First-principles data

When Au4CaSr3As4 (C2/m, no. 12) is calculated with hybrid DFT (HSE06) (remark: doubtful: it includes the strain energy of another functional's geometry), the energy of mixing from SrAuAs and CaAuAs in the P63/mmc structure is 3.840 meV/atom.